{"compound": "free-standing HfO2 slab (parent phase: polar orthorhombic Pca21, orientation: (111), cation layers: 6)", "system": "polar axis c, with 1 × (OH⁻ added on the positive face and H⁺ added on the negative face), doped with 1 La for Hf and 1 interstitial H per 45 Å² cell, dopants in the middle layers", "method": "r²SCAN+rVV10", "remark": "not checked against measurements", "average ECN of La": 7.0, "mean La bond distance [Å]": 2.387, "mean Bader charge qB of lanthanum [e]": 2.16, "shortest d(La–H) [Å]": 3.85, "average bond vector change in regions remote from the dopants [Å]": 0.02}